Simulation summary

SnTaBa₂O₆ (space group P4/mmm, #123), +2.4% isotropic strain within the (001) plane by DFT (PBEsol) → density of states within about 0.2 eV of the Fermi level 0.101 states/eV per atom, energy relative to the unstrained cell 15.76 meV/atom, mean in-plane stress, positive in tension 7.170 GPa
SrSbSe₃ (space group R3̄, #148) by PET-OMAD-S+D3(BJ) (machine-learned potential) → bulk modulus 25 GPa
Pd₃Co₃Fe₂ (space group R3̄m, #166) by SevenNet-0 (machine-learned potential) → volume 13 Å³/atom
In₂Cu₂S₃Se (space group C2, #5) by PET-OMat-S (machine-learned potential) → shear modulus (Hill average) 23.87 GPa, Young's modulus (Hill average) 63.38 GPa